We ran PBEsol on Pd3C (R-3c) and found that its ΔE_f is 0.13 eV atom⁻¹.

We ran PET-MAD-S 1.6 (machine-learned potential) on B3AlN2As2 (Pm) and found that its ΔE_f is -0.26 eV atom⁻¹.

When InSbSSe2 (P3m1) is calculated with LDA, the ΔE_f is -0.42 eV atom⁻¹.

We ran MACE-MPA-0 (machine-learned potential) on TiNb2Mo (Immm) and found that its ΔE_f is -0.06 eV atom⁻¹.